amorphous indium zinc oxide with an atomic In:Zn ratio of 5:1, O atom (of a hydroxyl; neighbours In at 2.17 Å (which has 6 O), In at 2.25 Å (6 O), In at 2.25 Å (5 O); H at 0.987 Å; 0.99 Å from the defect) at interstitial H (charge +1; as a hydroxyl; nearest metals In at 2.6 Å, In at 2.7 Å, In at 2.7 Å, In at 2.8 Å and In at 2.8 Å) by r²SCAN with half a core hole (remark: such values missed their lab check; a learned potential made the glass) => O K-edge XANES onset shift (same atom, with defect minus without) 2.55 eV, change in oxygen K-edge X-ray absorption centroid energy from that of the same atom without the defect 1.50 eV
elementary step H2O2* → OOH* + H* on CH2CHCH2-covered Rh(111) with 3.0 preadsorbed CH2CHCH2 per nm², slab cell with a surface area of 1.01 nm² by rev-vdW-DF2 (remark: this method missed its lab check on clean surfaces' barriers; a reactant or product has no intact minimum) => forward activation barrier from the adsorbed reactant 0.47 eV